First-principles data

We ran rev-vdW-DF2 on adsorbed Rh(CH2CHCH2)(CH2CCH2) on the Si-terminated (011) surface of MnP-type RhSi (axis convention b < a < c) and found that its shortest bond from adsorbate Rh to surface Si is 2.38 Å, its shortest bond from adsorbate Rh to surface Rh is 2.73 Å, its shortest bond from adsorbate C to surface Si is 1.92 Å, its shortest bond from adsorbate C to surface Rh is 2.12 Å, its longest Rh-C bond length within the adsorbate is 2.20 Å and its longest C-C bond length within the adsorbate is 1.52 Å.